tetragonal niobium oxide arsenate (space group P4/n); RS-DDH; theoretical smallest direct gap 5.784 eV